DFT results

Task: estimate the rev-vdW-DF2 result for ZnF* → Zn* + F* on Ru(0001) (remark: this method missed its lab check).
Answer: forward activation barrier from the adsorbed reactant 0.34 eV

Q: What does optB88-vdW//rev-vdW-DF2 give for the decomposition of surface-bound CH₃OH to surface-bound CH₂OH and hydrogen adatom on Mo(110) (remark: the same calculation in rev-vdW-DF2 missed its lab check)?
A: The forward activation barrier from the adsorbed reactant is 0.78 eV and the transition-state energy relative to the gas-phase reactant is -0.09 eV.

Q: What does r2SCAN+rVV10//rev-vdW-DF2 give for the surface reaction CHC(ads) → CH(ads) + C(ads) on iodine-covered Rh(111) (4.0 I atoms/nm²) (supercell area of 1.01 nm²) (remark: the same calculation in rev-vdW-DF2 missed its lab check on clean surfaces' barriers; the saddle has no imaginary mode on a rigid slab; the barrier may be too low, as DFT didn't follow the whole path; the slab's lower magnetic state isn't used)?
A: The forward activation barrier from the adsorbed reactant is 0.76 eV, the ETS − E(separately adsorbed products) is 1.28 eV and the ETS(covered) − ETS(clean), both relative to the gas phase is 0.67 eV.

Q: What does r2SCAN+rVV10//rev-vdW-DF2 give for the reaction NH2NH* → NH2N* + H* on Ir(211) (remark: the same calculation in rev-vdW-DF2 missed its lab check)?
A: The forward activation barrier from the adsorbed reactant is 1.17 eV.